BSe [P63mc] / RPA@r2SCAN / ΔE relative to R-3m 964.5 meV atom⁻¹